Simulation summary

Crystal  System  Method  Result
MgO  interstitial Zn, charge +2  HSE06 hybrid DFT  on-site force constant of Zn (in any direction) 23.6 eV/Å²
sapphire (Al2O3)  Al-site Zn, charge -1  HSE06 hybrid DFT  on-site force constant of Zn (softest direction) 9.7 eV/Å²; on-site force constant of Zn (intermediate direction) 17.3 eV/Å²; on-site force constant of Zn (stiffest direction) 17.3 eV/Å²